According to r2SCAN, a single additional Au atom in titanium nitride (Fm3̄m) (N-site kick-out, with the displaced N kept in the cell) has a Bader charge on Au of -1.03 e, an atomic magnetic moment of gold of 0 μ_B, an Ω_rel of 28.4 Å³, a minimum Au-Ti distance of 2.38 Å and a minimum Au-N distance of 2.90 Å.
According to r2SCAN, interstitial Au in a-SiCN:H with 39 at.% H (charge state q = 0, arithmetic mean over cells) (remark: the glass is a bond-switching model; charge or spin leaves the guest in some cells) has a Bader charge of Au at the highest-energy point of the migration path of -0.06 e, a net spin moment at the migration saddle point of 1 μ_B, a nearest-neighbor distance of Au at the transition state of migration of 1.88 Å and a saddle-point strain energy of the amorphous network during migration of 1.83 eV.
According to r2SCAN, vacancy-mediated migration of gold in titanium monosilicide (Pnma) (Si-site substitution plus Si vacancy, b < c < a cell convention) has a Bader charge on Au at the saddle point of -1.89 e, a transition-state gold magnetic moment of 0 μ_B, a saddle-point relaxation volume of 13.6 Å³, a shortest Au-Si interatomic distance at the saddle point of 2.40 Å and a shortest Au-Ti interatomic distance at the saddle point of 2.61 Å.
At the r2SCAN level, vacancy-mediated migration of gold in ditungsten carbide (P3̄1m) (substituting for W, as a complex with a vacant W site) shows a Bader charge on Au at the saddle point of -0.47 e, a transition-state gold magnetic moment of 0 μ_B, a saddle-point relaxation volume of -0.2 Å³, a shortest Au-C interatomic distance at the saddle point of 2.31 Å and a shortest Au-W interatomic distance at the saddle point of 2.67 Å.